With rev-vdW-DF2//PBE0-D3(BJ), we obtain for the gas-phase reaction WOCl4 → WOCl3 + Cl an enthalpy of reaction at 298 K of 315.2 kJ mol⁻¹.